Crystal; System; Method; Remark; Result
Ir adatom on B/Ir(211) at a precoverage of 16.4 B per nm²; 1.09 nm² cell; rev-vdW-DF2; "the surface itself rearranges; an adsorbed state may be short-lived"; "sum of net atomic Bader charges over the adsorbate -0.25 e; ΔΦ_ads -0.08 eV; highest unscaled harmonic adsorbate frequency ω_max 161 cm^-1"
AlCl3 adsorbed on α-cristobalite SiO2(101) with 4.9 Si-CH3 per nm²; coverage 0.61 per nm², intact; r²SCAN+rVV10; -; "adsorbate charge state from Bader charge analysis (net charge, electron gain negative) 0.02 e; vacuum level shift upon adsorption 0.83 eV"
HCOO adsorbed on the Mo(110) surface; -; rev-vdW-DF2; -; "sum of net atomic Bader charges over the adsorbate -1.27 e; ΔΦ_ads at an area of 1.12 nm² per adsorbate -0.16 eV; highest unscaled harmonic adsorbate frequency ω_max 3016 cm^-1"
acetone adsorbed on bare Co(0001); coverage 1.19 per nm², intact; r²SCAN+rVV10; -; "adsorbate charge state from Bader charge analysis (net charge, electron gain negative) -0.56 e; change in work function on adsorption (ΔΦ) -0.95 eV; size of the Hirshfeld-partitioned spin moment on the adsorbed species 0.11 μ_B"
H2S on W(110) with one threefold-hollow O per two surface W atoms in a (2×1) arrangement; coverage 0.88 per nm², intact; r²SCAN+rVV10; at best metastable, as a reacted form is lower in r2SCAN+rVV10; "adsorbate charge state from Bader charge analysis (net charge, electron gain negative) 0.07 e; change in work function on adsorption (ΔΦ) -0.58 eV"
CHCCHCCH adsorbed on Si-terminated PtSi(011) (axes b < a < c); -; rev-vdW-DF2; -; "sum of net atomic Bader charges over the adsorbate -1.88 e; ΔΦ_ads at an area of 1.58 nm² per adsorbate -0.35 eV; highest unscaled harmonic adsorbate frequency ω_max 3029 cm^-1"
Al(CH3) adsorbed on Ru(10-11); -; rev-vdW-DF2; -; "sum of net atomic Bader charges over the adsorbate 1.13 e; ΔΦ_ads at an area of 0.93 nm² per adsorbate -0.13 eV; highest unscaled harmonic adsorbate frequency ω_max 3019 cm^-1"
N2(ads) on F-precovered Rh(111) with an F areal density of 11.9 × 10^14 cm⁻²; 1.01 nm² cell; rev-vdW-DF2; -; "sum of net atomic Bader charges over the adsorbate 0.06 e; ΔΦ_ads -0.21 eV; highest unscaled harmonic adsorbate frequency ω_max 2286 cm^-1"
AlH(CH3)2F adsorbed on Al/Rh-terminated RhAl(110); -; rev-vdW-DF2; "a pose with a barely broken bond is lower; some starts fell apart, so it may be short-lived"; "sum of net atomic Bader charges over the adsorbate -0.53 e; ΔΦ_ads at an area of 1.01 nm² per adsorbate 0.09 eV; highest unscaled harmonic adsorbate frequency ω_max 2992 cm^-1"
MoO(NH)Cl3 adsorbed on the Mo/N-terminated (001) surface of β-Mo2N; -; rev-vdW-DF2; -; "sum of net atomic Bader charges over the adsorbate -1.64 e; ΔΦ_ads at an area of 1.08 nm² per adsorbate 1.35 eV; highest unscaled harmonic adsorbate frequency ω_max 3388 cm^-1"
SbEt3 adsorbed on bare Cu(111); coverage 0.67 per nm², intact; r²SCAN+rVV10; -; "adsorbate charge state from Bader charge analysis (net charge, electron gain negative) 0.29 e; change in work function on adsorption (ΔΦ) -1.00 eV"
EtOH adsorbed on bare cubic TaN(100), distorted; coverage 0.65 per nm², intact; r²SCAN+rVV10; "the thin slab distorts; the surface is metastable, as it has a lower form"; "adsorbate charge state from Bader charge analysis (net charge, electron gain negative) -0.01 e; change in work function on adsorption (ΔΦ) -0.51 eV"
CF3 adsorbed on bare anatase TiO2(101); coverage 0.86 per nm², intact; r²SCAN+rVV10; "a self-trapped state could be lower; the gap nearly closes, so it's sensitive to the cell and method"; "adsorbate charge state from Bader charge analysis (net charge, electron gain negative) 0.55 e; vacuum level shift upon adsorption -0.08 eV; size of the Hirshfeld-partitioned spin moment on the adsorbed species 0.00 μ_B"
adsorbed atomic C on Si-terminated CoSi2(111); -; rev-vdW-DF2; the surface itself rearranges; "sum of net atomic Bader charges over the adsorbate -1.67 e; ΔΦ_ads at an area of 1.12 nm² per adsorbate -0.14 eV; highest unscaled harmonic adsorbate frequency ω_max 813 cm^-1"
NiF adsorbed on Ni/Si-terminated NiSi(010) (axes b < a < c); -; rev-vdW-DF2; -; "sum of net atomic Bader charges over the adsorbate -0.75 e; ΔΦ_ads at an area of 1.16 nm² per adsorbate 0.32 eV; highest unscaled harmonic adsorbate frequency ω_max 461 cm^-1"
TiCl4 adsorbed on fluorinated α-Al2O3(0001), with 15.3 bridging F per nm²; coverage 0.73 per nm², intact; r²SCAN+rVV10; -; "adsorbate charge state from Bader charge analysis (net charge, electron gain negative) 0.02 e; vacuum level shift upon adsorption 0.02 eV"
Ru(CH2C(CH)CH2) adsorbed on Ru/Si-terminated CsCl-type RuSi(110); -; rev-vdW-DF2; -; "sum of net atomic Bader charges over the adsorbate -0.75 e; ΔΦ_ads at an area of 0.97 nm² per adsorbate -0.54 eV; highest unscaled harmonic adsorbate frequency ω_max 3083 cm^-1"
CH2NH2 on Al/Ni-terminated NiAl(110); -; rev-vdW-DF2; -; "sum of net atomic Bader charges over the adsorbate -0.43 e; ΔΦ_ads at an area of 0.94 nm² per adsorbate -0.89 eV; highest unscaled harmonic adsorbate frequency ω_max 3367 cm^-1"
PH3 adsorbed on amorphous HfO2 with 6.7 OH per nm²; coverage 0.84 per nm², intact; r²SCAN+rVV10; one small patch, and a learned potential made the glass; "adsorbate charge state from Bader charge analysis (net charge, electron gain negative) 0.05 e; vacuum level shift upon adsorption -0.20 eV"
adsorption system of HF on hydroxylated In2O3(111) (bixbyite), 3.4 bridging OH nm^-2; coverage 0.56 per nm², intact; r²SCAN+rVV10; at best metastable, as a reacted form is lower in r2SCAN+rVV10; "adsorbate charge state from Bader charge analysis (net charge, electron gain negative) -0.11 e; vacuum level shift upon adsorption 0.40 eV"
HfCl4 adsorbate on a clean TiSi2(001) substrate (C54 phase); coverage 0.64 per nm², intact; r²SCAN+rVV10; "partly dissociated, with a bond stretched by over 18%; the thin slab distorts; the surface is metastable, as it has a lower form"; "adsorbate charge state from Bader charge analysis (net charge, electron gain negative) -0.85 e; change in work function on adsorption (ΔΦ) 0.71 eV"
Hf(OEt)4 adsorbed on TiN(111), with a full layer of O in the places of the next N, and H on one O in three; coverage 0.62 per nm², intact; r²SCAN+rVV10; "an idealized termination; at best metastable, as a reacted form is lower in r2SCAN+rVV10"; "adsorbate charge state from Bader charge analysis (net charge, electron gain negative) 0.12 e; change in work function on adsorption (ΔΦ) -0.39 eV"
HCl on fluorinated wurtzite ZnO(10-10), surface F density 11.9 × 10¹⁴ cm⁻²; coverage 0.75 per nm², intact; r²SCAN+rVV10; "the surface is metastable, as it has a lower form; at best metastable, as a reacted form is lower in r2SCAN+rVV10"; "adsorbate charge state from Bader charge analysis (net charge, electron gain negative) 0.01 e; vacuum level shift upon adsorption -0.05 eV"
SiH2N(C(CH3)(NCH(CH3)2))(CH(CH3)2) adsorbed on Co/Si-terminated CoSi(100); -; rev-vdW-DF2; -; "sum of net atomic Bader charges over the adsorbate -0.17 e; ΔΦ_ads at an area of 1.56 nm² per adsorbate -0.98 eV; highest unscaled harmonic adsorbate frequency ω_max 3125 cm^-1"